Simulation summary

With hybrid DFT (HSE06), we obtain for tetragonal LaBi2O4I (space group P4/mmm, #123) a computed band gap of 2.0 eV.